Calculated properties

Formula, Symmetry, Case, Theory, Remark, Substitution energy E_sub [eV]
hexagonal Ir₃PuB₂, "P6/mmm, No. 191", "palladium atom occupying an iridium lattice site, on 1 of 18 sublattice sites", MS-B86bl, doubtful: it includes the strain energy of another functional's geometry, 0.54
cubic W₇Ta, "Pm3̄, No. 200", "hafnium atom occupying a tantalum lattice site, on 1 of 8 sublattice sites", OFR2, doubtful: it includes the strain energy of another functional's geometry, 0.68
Mn5Si3-type Y₅Si₃, -, "gadolinium atom occupying an yttrium lattice site (15-fold site), on 1 of 20 sublattice sites", DFT (PBEsol), -, 0.13
triclinic CrBiS₃, "P1̄, No. 2", "tin atom occupying a bismuth lattice site, on 1 of 6 sublattice sites", DFT-LDA, doubtful: it includes the strain energy of another functional's geometry, -0.51